[DFT-PBEsol] monoclinic Fe-Ir-Rh-Au compound Fe6IrRh2Au3 (C2/m, monoclinic): E_mix (ref. Fe2RhAu and Fe2IrAu, both P4/mmm) = -0.892 meV atom⁻¹, Hill-averaged Poisson ratio = 0.306, longitudinal sound velocity v_l (polycrystalline) = 4.861 km/s, v_t (polycrystal) = 2.571 km/s, elastic-constant Debye temperature T_D = 359.1 K